Simulation summary

With PBEsol, we obtain for Pb$_6$S$_5$Se in C2/m an atomic volume of 26 Å3/atom.
Calculations on Co$_2$ZnSi in Cmmm with PBEsol (remark: doubtful: it relaxed to a cell whose proportions differ from the given one's by over 8%) yield an atomic volume of 11 Å3/atom.